Computed values

a-InZnO (In:Zn = 1:5), Zn atom (bonded to 4 O; 3.76 Å from the defect) at an O vacancy holding two H (charge 0; as two H on metals; the missing O was bonded to 3 In; nearest metals In at 2.0 Å, In at 2.3 Å, In at 2.8 Å, Zn at 3.5 Å and Zn at 3.6 Å) by HSE06 on r2SCAN geometries (remark: such values missed their lab check; a learned potential made the glass) → ⁶⁷Zn quadrupolar coupling constant C_Q -21.0 MHz